N_Ge-C_Ge in Ge (germanium) (in its lowest form at each charge) was studied in hybrid DFT (HSE06) (remark: a charge isn't stable at this strain), where its change in charged-state formation energy at EF = VBM, q = -1, hydrostatic ΔV/V = +1.5% equals 249 meV and its ΔEf at +2% biaxial strain in the (001) plane, lowest-energy defect orientation, q = -1, EF = E_VBM equals 222 meV.
Within hybrid DFT (HSE06), Os on Zn's site in wurtzite ZnO [P63mc] (in its lowest form at each charge) (remark: the spin is unsure; a charge isn't stable at this strain; not checked against measurements) is found to have a change in charged-state formation energy at EF = VBM, q = +1, hydrostatic ΔV/V = +1.5% of -124 meV.